Computed values

Task: estimate the DFT-HSE06 result for the F-vacancy pair (FO–VO) in α-quartz silica (most stable geometry for each charge state) (remark: the supercell may bias an open shell's anisotropy; not checked against measurements).
Answer: lowest principal value of the elastic dipole (positive if it expands the crystal) (charge 0) -8.0 eV, middle principal value of the elastic dipole (positive if it expands the crystal) (charge 0) -1.1 eV and highest principal value of the elastic dipole (positive if it expands the crystal) (charge 0) 7.9 eV

Task: estimate the r2SCAN+rVV10 result for MoO2Cl2 adsorbed on clean TiC(100) (A = 1.21 nm² per cell).
Answer: change in the cell's dipole moment on adsorption (positive if its positive end points outward) -0.49 e Å, change in work function on adsorption 0.75 eV, zero-point correction to the adsorption energy 0.06 eV and harmonic entropy of adsorption (250 °C, 1 bar) -219 J/(mol K)

Task: estimate the rev-vdW-DF2 result for adsorbed SiCl4 on the silicon-terminated (210) surface of HfSi (indexed with b < c < a).
Answer: shortest bond from adsorbate Cl to surface Hf 2.79 Å and longest Cl-Si bond length within the adsorbate 2.09 Å

Task: estimate the PBE0-D3(BJ)//ωB97X-D3(BJ) result for the gas-phase electron-impact dissociative ionization IrO2Br + e⁻ → O⁺ + IrOBr + 2e⁻ (remark: not checked against measurements).
Answer: thermochemical threshold energy at 0 K 18.73 eV